Calculations on I substituting for Se (next to 2 Cd and 2 Hg) in Cd3HgS2Se2 (space group Pmm2) (1 in 8) with PBE (remark: doubtful) yield an energy of substitution of 0.49 eV. With PBE, we obtain for the (111) face of diamond-cubic Ge (space group Fd-3m) (H-passivated thin film, t = 10.0 Å) an ionisation energy of 4.54 eV. With PBE, we obtain for the (111) face of SrH2 (space group Fm-3m) (16.9 Å thin film) an ionisation energy of 3.99 eV. Calculations on a freestanding sheet of Bi2Te2Se (space group R3m) (2L) with LDA yield a cleaving energy of 0.34 J m⁻². With r²SCAN0, we obtain for a neutral Si-on-Ge antisite in SnSi3Ge4 (space group P-43m) (32-atom cell) a theoretical max. energy gap near EF of 1.576 eV and a theoretical highest occupied to lowest unoccupied eigenvalue gap of 1.576 eV. With PBE+D3(BJ), we obtain for a neutral tellurium vacancy (site 1 of 3) in ordered ZrSe0.5Te1.5 (space group P3m1) (cell size N_atoms = 24) an average nearest-neighbor outward relaxation at the defect site of 0.284 Å and a maximum host-atom displacement of 0.605 Å. Calculations on a freestanding sheet of MnPSe3 (space group C2/m) (layer number N = 1) with LDA yield a density of states N(E) averaged over approximately EF ± 0.2 eV of 0.346 states/eV per atom, a spin polarization near the Fermi level of 39.95 % and a largest single-site spin moment (m_max) of 4.474 μB. With SevenNet-l3i5 (machine-learned potential), we obtain for a neutral nitrogen interstitial in C54 TiSi2 (space group Fddd) (Si-rich chemical potentials, 36 atoms per supercell, biaxial ε∥ = -3% in (010)) a defect formation energy of 1.54 eV.